{"formula": "threefold-coordinated Ge atom with one dangling bond and three Ge neighbours, near the interface between SiO2 and Ge(001)", "case": "1.1 Å into the Ge from interface 2, total charge +1, reaction: Ge-H + H in a bond of the channel → bare Ge + H2", "xc": "DFT-r2SCAN", "remark": "one path at one site in one model; not checked against measurements", "initial-state energy relative to the isolated neutral dangling bond, gas-phase H2 and a hole at the Ge valence-band maximum [eV]": 0.48, "transition-state energy relative to the isolated neutral dangling bond, gas-phase H2 and a hole at the Ge valence-band maximum [eV]": 1.42}